First-principles data

A Cl_S center in sulvanite copper niobium sulfide was studied in r2SCAN with HSE06 band edges, where its ZPL energy for hole capture by the 0 charge state equals 1.71 eV, its lattice relaxation energy for hole capture by the 0 charge state equals 0.24 eV, its ⟨ħω⟩ (h⁺ capture, initial q = 0) equals 28 meV, its Huang–Rhys factor (lower bound) for hole capture in the 0 charge state equals 8.7, its classical hole capture barrier from the configuration coordinate diagram (initial charge 0) equals 2.21 eV and its luminescence peak if a centre of charge 0 captures a hole radiatively equals 1.46 eV.